Computed values

RPBE on rescaled r²SCAN geometries predicts that decohesion at a (100) layer of manganese atoms substituting for molybdenum in Mo in Im-3m (Mn areal density 2.52 nm⁻², i.e. 1 per 4 in-plane primitive cells, uncharged cell, interlayer spacing 1.58 Å at the cut) (remark: not checked against measurements; may be of another magnetic state) has an ideal work of separation to form two relaxed surfaces of 5.55 J m-2.
r²SCAN gives cleavage fracture on (100) planes in Pt1 Si1 in Pnma (MnP structure, setting with c > a > b, interlayer spacing 0.81 Å at the cut, Si termination on both surfaces) (remark: not checked against measurements; in r2SCAN the structure is unstable, or nearly so, even before it's strained) a relaxed work of separation W_sep in the 1×1 surface cell (both surfaces combined) of 3.18 J m-2, an unrelaxed work of separation (both surfaces combined) of 3.62 J m-2 and an unrelaxed work of separation per bond broken of 0.61 eV.
r²SCAN+rVV10 on r²SCAN geometries predicts that decohesion at a (0001) layer of tantalum atoms substituting for ruthenium in Ru in P63/mmc (Ta areal density 7.9 nm⁻², i.e. 1 per 2 in-plane primitive cells, uncharged cell, interlayer spacing 2.13 Å at the cut) (remark: not checked against measurements) has an ideal work of separation to form two relaxed surfaces of 6.38 J m-2.
r²SCAN predicts that decohesion at a (111) layer of tin atoms substituting for copper in Cu in Fm-3m (Sn areal density 6.03 nm⁻², i.e. 1 per 3 in-plane primitive cells, uncharged cell, interlayer spacing 2.06 Å at the cut) (remark: not checked against measurements) has an ideal work of separation to form two relaxed surfaces of 1.685 J m-2.